Simulation summary

We ran r2SCAN+rVV10//rev-vdW-DF2 on the elementary step HCOOH* ⟶ COOH* + H* on an Ir(211) surface precovered with hexafluoroacetylacetonate at 1.6 nm⁻² (1.82 nm² cell, hfac: hexafluoroacetylacetonate) (remark: the same calculation in rev-vdW-DF2 missed its lab check on clean surfaces' barriers; the barrier may be too high, as the path starts above the reactants' lowest state; the path may rise further; only an estimate, as no saddle converged) and found that its energy barrier for the surface reaction from the adsorbed initial state is 0.53 eV and its E_a,rev (from separately adsorbed products) is 1.44 eV.
When a surface Ga atom (bonded to 3 O, and to O of the adsorbate; 0.2 Å below the adsorbate-free surface's top heavy atom) beside reacted MoO2Cl2 (split into ClMoO2 (on Ga and O) and Cl (on Ga)) on adsorbate-free β-Ga2O3(010) (surface concentration Γ = 0.73 nm⁻²) is calculated with HSE06 ΔSCF on r2SCAN+rVV10 geometries (remark: its lab check passed, but had no case like this; the surface is metastable, as it has a lower form; its calibration, in a metal, may not carry over; other products may be lower), the Ga 2p3/2 core ionization energy (relative to the vacuum level of the surface with no adsorbate, calibrated using one experimental peak) is 1123.05 eV.
We ran TASK on a •N≡Al2Ga dangling bond with an added F, near the interface of Si3N4 on polar-face Al0.25Ga0.75N (interface 2 (Si3N4 on N-polar Al0.25Ga0.75N(000-1)), 1.0 Å into the Al0.25Ga0.75N) (remark: one site in one model; shallow levels aren't counted; a lower structure may be missing; the passivant doesn't stay bonded at the defect; the defect moves or rebonds away from this site; a nearby site is lower; a lower state of another sort isn't counted; its depth differs with its charge) and found that its equilibrium trap charge state with the Fermi level at E_v of Al0.25Ga0.75N is 0.00 e and its q (E_F at Al0.25Ga0.75N CBM) is -2 e.
When interstitial Ga near the interface of amorphous Al2O3 on amorphous InGaZn4O7 (4.7 Å into the amorphous Al2O3 from interface 1, bonded to 5 O at charge +3, bonded to 1 Al + 2 O at charge +1) is calculated with DFT-r2SCAN (remark: one site in one model; shallow levels aren't counted), the stable charge state across the a-InGaZn4O7 band gap is 3 e.
When the ligand transfer F* + TiCl4 → Cl* + TiFCl3, which hands Cl to a top Sc atom (originally bonded to 5 F) on fivefold-coordinated site on ScF3(100) (1.62 nm² slab cell) is calculated with RPBE//r2SCAN+rVV10 (remark: not checked against measurements), the energy of the most strongly bound state found relative to the separated reactants is -0.08 eV and the energy change from the most tightly bound state found to the separated products is 0.16 eV.
We ran r2SCAN+rVV10 on the reaction O-Ni(C5H5)* + H2O → O-Ni(OH)* + CpH (co-reactant's ligand exchange; following O-H* + NiCp2 → O-Ni(C5H5)* + CpH; the grafted Ni is bonded to one O of the surface) on hydroxylated (101) surface of α-cristobalite SiO2, 4.9 OH nm⁻², all single silanols (in-plane supercell area 1.63 nm²) (remark: this method missed its lab check on barriers; a higher saddle may lie on the way) and found that its surface reaction barrier from the adsorbed reactant, E_act is 1.22 eV, its transition-state energy relative to the separated reactants is 0.38 eV, its reverse activation energy from the adsorbed products is 0.42 eV and its E_a,overall incl. desorption (largest energy increase from any state to a later one) is 1.55 eV.
When the Ti-O pair (Ti on Ru's site and interstitial O) in Ru in P63/mmc (96-site supercell, 1.86 Å apart, sharing no host neighbours, O beside 3 Ru) is calculated with DFT-r2SCAN (remark: not checked against measurements), the binding energy of the complex (positive if association is favoured) is 1.031 eV.
When the band of the Mo-O stretch of O bonded to Mo (the higher in wavenumber of 2 such; one mode per cell) at the reacting site after the step O-H* + MoOCl4 → O-MoOCl3* + HCl on hydroxyl-terminated monoclinic HfO2(-111) with 2.3 terminal and 2.3 bridged OH per nm² (1.3 nm² per periodic cell) is calculated with rev-vdW-DF2 (remark: other bonds also changed, which the equation doesn't show; the product may have lower forms), the average interatomic distance in the bonds that stretch is 1.689 Å.
We ran r2SCAN+rVV10//rev-vdW-DF2 on the reaction CH3CHCH* → CH3CCH* + H* on Al/Cu-terminated η2-CuAl(001) (axes b < c < a) (remark: the same calculation in rev-vdW-DF2 missed its lab check) and found that its energy barrier for the surface reaction from the adsorbed initial state is 1.04 eV.
We ran r2SCAN+rVV10 on acetic acid adsorbed on zinc-blende ZnS(110), with one H2S for each top Zn, a third of them split into SH and H (associative (non-dissociative) adsorption at 0.82 nm⁻²) and found that its min. d(H···O), H-bond with surface S-H as the donor is 1.87 Å, its largest C-O bond length change upon adsorption is -0.032 Å, its largest O-H bond length change upon adsorption is 0.022 Å and its largest C-H bond length change upon adsorption is -0.005 Å.
When vacancy-assisted yttrium migration in cubic nickel monoaluminide in #221 (starting from Y_Ni + V_Ni, lowest-energy pair with Y moved to the Al site) is calculated with DFT-r2SCAN, the m_Y, lowest-energy state is 0 μ_B, the relaxation volume in the lowest-energy state is 17.5 Å3, the d_min(Y-Ni) in the lowest-energy configuration is 2.58 Å and the d_min(Y-Al) in the lowest-energy configuration is 2.84 Å.
We ran rev-vdW-DF2 on Al(CH3) adsorbed on Al/Ir-terminated IrAl(110) precovered with 9.8 Al per nm² (1.02 nm² cell) (remark: an adsorbed state may be short-lived; the search may have missed a lower arrangement of the layer) and found that its minimum adsorbate–surface Al–Ir distance is 2.46 Å, its shortest adsorbate-surface Al-Al bond length is 2.69 Å, its length of the Al–C bond in the adsorbed state is 1.98 Å and its max. C-H bond length (adsorbate) is 1.11 Å.